Simulation summary

MgO (Fm-3m, no. 225), point defect Rh_Mg, net magnetization 1 μB (q = 0), 2 μB (q = -1)
functional: hybrid DFT (HSE06)
remark: such energies were too low in their lab check
Eem for electron capture at q = 0 (vertical, if radiative): 0.46 eV
vertical excitation energy from the defect level to the CBM, initial charge state -1: 3.62 eV
vertical emission energy for recombination of a valence band hole with the defect in charge state -1: 2.92 eV
vertical optical ionization energy, hole to the valence band, initial charge state 0: 6.08 eV

clean β-Si3N4(0001) surface, reacted H2 (split into H (on N) and H (on Si)), areal coverage of 0.67 per square nanometer
functional: r2SCAN on r2SCAN+rVV10 geometries
remark: the surface is metastable, as it has a lower form; other products may be lower
adsorption-induced vacuum level shift ΔE_vac (relative to the surface without adsorbate): -0.13 eV